Simulation summary

| Formula | Symmetry | Theory | Result |
|---|---|---|---|
| Mg₃Hf₂TiPd₆ | Cmmm | DFT (PBEsol) | average nearest-neighbor distance around Ti (CN = 8) 2.733 Å |
| ordered Hf₀.₂₅Ti₀.₇₅WAs₂ | Cm | r2SCAN meta-GGA | average nearest-neighbor distance around Ti (CN = 8) 2.717 Å; average nearest-neighbor distance around Hf (CN = 8) 2.757 Å |
| Ta₂Ti₃NbMo₁₀ | Amm2 | r2SCAN meta-GGA | average nearest-neighbor distance around Ti (CN = 8) 2.757 Å |
| ordered Zr₀.₅Ti₀.₅Ni₂Si₆ | C2/m | r2SCAN meta-GGA | average nearest-neighbor distance around Ti (CN = 8) 2.652 Å; average nearest-neighbor distance around Zr (CN = 8) 2.711 Å |